Within DFT-r2SCAN, Au5In2Ge [P1] is found to have an Au 5d PDOS at E$_{F}$ (states/eV/Au atom) of 0.086, an In 5s PDOS at E$_{F}$ (states/eV/In atom) of 0.13, an In 5p PDOS at E$_{F}$ (states/eV/In atom) of 0.32, a Ge 4s PDOS at E$_{F}$ (states/eV/Ge atom) of 0.061 and a Ge 4p PDOS at E$_{F}$ (states/eV/Ge atom) of 0.43. Within DFT-r2SCAN, Sc$_{3}$RuSi$_{3}$ [C2/m] is found to have a Sc 3d PDOS at E$_{F}$ (states/eV/Sc atom) of 0.61, a Ru 4d PDOS at E$_{F}$ (states/eV/Ru atom) of 0.38 and a Si 3p PDOS at E$_{F}$ (states/eV/Si atom) of 0.16. Sc$_{2}$NiSe [Cmcm] was studied in DFT-r2SCAN, where its Sc 3d PDOS at E$_{F}$ (states/eV/Sc atom) equals 1.00, its Ni 3d PDOS at E$_{F}$ (states/eV/Ni atom) equals 0.42 and its Se 4p PDOS at E$_{F}$ (states/eV/Se atom) equals 0.082. Within DFT-r2SCAN, CaIn$_{6}$Sn$_{5}$ [Immm] is found to have a Ca 3d PDOS at E$_{F}$ (states/eV/Ca atom) of 0.35, an In 5s PDOS at E$_{F}$ (states/eV/In atom) of 0.12, an In 5p PDOS at E$_{F}$ (states/eV/In atom) of 0.31, a Sn 5s PDOS at E$_{F}$ (states/eV/Sn atom) of 0.094 and a Sn 5p PDOS at E$_{F}$ (states/eV/Sn atom) of 0.39.